Computed values

gallium antimonide (GaSb), Te_{Ga}, sublattice concentration 1/16; BEEF-vdW (remark: doubtful); substitution energy: 1.84 eV